{"compound": "(101) Rb3LuH6 surface", "space_group": "P2_1/c", "method": "r²SCAN", "semi-local DFT ionization potential (IP) [eV]": 4.12, "electron affinity at the semilocal level [eV]": 0.67}